DFT results

At the r²SCAN level, V$_5$P$_2$N in Pbam shows an average Bader charge of V of 1.01 e, an average Bader charge of P of -1.67 e and an average Bader charge of N of -1.72 e.
At the r²SCAN+U level, W2O2(PO4)(P2O7) in P21/c shows an average Bader charge of W of 3.06 e, an average Bader charge of P of 3.91 e and an average Bader charge of O of -1.37 e.